Simulation summary

first intermediate in the aqueous cleavage of the Si-Si bond of SiF-Si across the dimer of a nine-atom cage cut from Si(100) and capped with H (a cluster model of silicon) by OH⁻, 3 further explicit waters, etchant at 1 mol/L, associative path; at this point: adduct | ωB97M-V/SMD//B3LYP-D4 | Wiberg bond index of the Si–Si bond to the leaving group: 0.88 | charge of the central Si in Knizia's intrinsic atomic orbital scheme: 0.81 e | IAO atomic charge on the departing Si atom: -0.03 e | Wiberg bond order (WBO) of the new silicon–oxygen bond: 0.67
first transition state in the aqueous cleavage of the Si-Si bond of SiH(OSiH3)2-SiH3 (a cluster model of silicon's native oxide) by OH⁻, 3 further explicit waters, etchant at 1 mol/L, associative path; at this point: Si-O forms and H transfer | ωB97M-V/SMD//B3LYP-D4 | Wiberg bond index of the Si–Si bond to the leaving group: 0.93 | charge of the central Si in Knizia's intrinsic atomic orbital scheme: 1.22 e | IAO atomic charge on the departing Si atom: 0.33 e | Wiberg bond index of the forming Si–O bond: 0.11